- CIN [R3m]: DFT (LDA) Voigt–Reuss–Hill shear modulus 9.79 GPa, modulus of elasticity (Hill average) 24.67 GPa, elastic stiffness c11 12.98 GPa, elastic stiffness c12 5.01 GPa, elastic stiffness c13 2.12 GPa
- delta-Al3Ni2 [P-3m1]: AM05 D(E) averaged from about 0.2 eV below to about 0.2 eV above E_F 0.259 states/eV per atom
- SrB₂O₃F₂ [P31m]: DFT-PBEsol conduction-band effective mass 0.51 m₀
- Cs3PSeS2 [Cm], Cm order with 33% unlike pairs: DFT (LDA) (remark: doubtful: it includes the strain energy of another functional's geometry) ΔE_f -1.00 eV/atom